harmonic transition-state theory on r²SCAN+rVV10//rev-vdW-DF2 run on Si3H8* → SiH3SiH2SiH2* + H* on δ-Ni2Si(100) (b < a < c), Ni-terminated, 5.7 Cl nm⁻² precoverage, surface cell area 1.05 nm² (remark: the same calculation in rev-vdW-DF2 missed its lab check on clean surfaces' barriers; an adsorbed state may be short-lived; it may split as it lands) finished: log10(kf/s⁻¹) at 200 °C = 11.5, log10(kf/s⁻¹) at 300 °C = 11.4, log10(kf/s⁻¹) at 400 °C = 11.4
r²SCAN + one-dimensional multiphonon theory with HSE06 coupling run on diamond-cubic Ge (Fd-3m), arsenic substitutional neighboring a phosphorus substitutional, μ_tot(q = +1) = 1 μB, μ_tot(q = 0) = 0 μB, q = 0 in a metastable atomic configuration (remark: the pair isn't bound at some charges; from an extrapolated curve; other routes probably dominate; such values missed their lab check badly, and real capture can be far faster) finished: electron-capture cross section of the +1 charge state at 300 K, direct multiphonon process = 3.2e-14 cm²
r²SCAN+rVV10 run on amorphous La2Hf2O7, reaction La-O + HF → La-F + H-O of one molecule with one La-O bond, at one 2.58 Å bond picked as typical, with the attacked La bonded to 9 O, and the leaving O to 2 Hf and 2 La at angles of 92°, 98° and 140° to the bond (remark: a learned potential made the glass; the molecule falls apart with no barrier; the attacked bond doesn't fully break) finished: calculated zone-centre energy gap of the cell at the product geometry = 4.02 eV
PW6B95-D3(BJ)//ωB97X-D3(BJ) run on protolytic elimination of HF from SiF2I2 + HI to form SiFI3 in the gas phase (remark: the same calculation in ωB97M-V missed its lab check on activation energies) finished: H(TS) − H(separated reactants) at 298 K on the singlet (S = 0) surface = 163.1 kJ mol⁻¹
DFT-HSE06 run on C-type Dy2O3, phosphorus substitutional on oxygen, chemical potentials referenced to the elemental phases (remark: an unsure finite-size correction; the guest's 4f shell is frozen; not checked against measurements) finished: defect formation energy at the valence band maximum (q = +7) = -8.12 eV
HISS run on InGaZnO4 (P2/m), zinc-on-gallium antisite neighboring a gallium vacancy defect, cation-ordered structure, total magnetic moment 0 μB for q = -2 and 1 μB for q = -3, metastable configuration at q = -2 (remark: one charge is never the lowest (negative U); may be a broken-symmetry spin state; a lower electronic state was found; the pair isn't bound at some charges; the carrier changes its orbital on the way; such barriers missed their lab check, and real ones can be far lower) finished: Eb (Marcus), hole capture, q = -3 = 0.11 eV
DFT-HSE06 run on α-Al2O3 (R-3c), interstitial Ta, charge 0, spin 1/2, about C1 symmetry, nucleus: Al with 5 O at 1.84 to 2.09 Å, 2.58 Å from the atom with the most spin (remark: the isotropic part lacks core polarization) finished: principal ²⁷Al hyperfine coupling of smallest magnitude = -84.7 MHz, intermediate-magnitude principal component of A(²⁷Al) = -86.0 MHz, principal ²⁷Al hyperfine coupling of largest magnitude = -89.8 MHz
DFT-r2SCAN run on amorphous In-Zn mixed oxide with a molar In-to-Zn ratio of 1:1, O atom (bonded to 3 In and 1 Zn; 3.62 Å from the defect) at interstitial H (charge +1; as a hydroxyl; nearest metals In at 2.6 Å, In at 2.7 Å, In at 2.7 Å, In at 2.8 Å and In at 2.9 Å) (remark: such values missed their lab check; a learned potential made the glass; the sign means little, as η is near 1) finished: C_Q(¹⁷O) = -2.36 MHz, η (EFG) = 0.96